First-principles data

When HfAc2N2S2 in I4/mmm, No. 139 (+1.5% [001] uniaxial strain) is calculated with GGA-PBEsol, the mean electron effective mass is 0.41 m_e. We ran rev-vdW-DF2 on C18H10Cl2 in P-1, No. 2 (remark: doubtful) and found that its mean electron effective mass is 4.51 m_e. We ran GGA-PBEsol on NaAgTa2N4 in P1 and found that its mean electron effective mass is 0.54 m_e. We ran DFT-LDA on TiSiO4 in I-4m2 (remark: doubtful) and found that its mean electron effective mass is 1.02 m_e. We ran HSE on MgIn2SiN4 in I-42m (+2.4% biaxial strain in the (001) plane, other dimensions held) and found that its mean electron effective mass is 0.21 m_e. We ran rVV10 on C6H6In2F2Se4 in P-1, No. 2 (1 GPa) and found that its mean electron effective mass is 0.71 m_e. When CdI2-type SiS2 (+6.75% [0001]/[11-20] shear strain) is calculated with r2SCAN+D3(BJ), the mean electron effective mass is 0.40 m_e. We ran PBEsol+D3 on ZnSrGe2O6 in R-3, No. 148 and found that its mean electron effective mass is 0.36 m_e. When InAgSe2 in P42/m, No. 84 (uniaxial strain ∥ [100]: +1%, transverse dimensions constant) is calculated with HSE, the mean electron effective mass is 0.43 m_e. When Ba2SeH2 in I4/mmm, No. 139 is calculated with WC, the mean electron effective mass is 0.43 m_e. When TiMgO3 in Cmcm, No. 63 (at the lattice parameters of MgSiO3) is calculated with EV93, the mean electron effective mass is 1.00 m_e. When K2Cs4SbP in P-6m2, No. 187 (-1% [0001] uniaxial strain) is calculated with GGA-PBEsol (remark: doubtful: the gap is so narrow that the bands may be inverted), the mean electron effective mass is 0.16 m_e.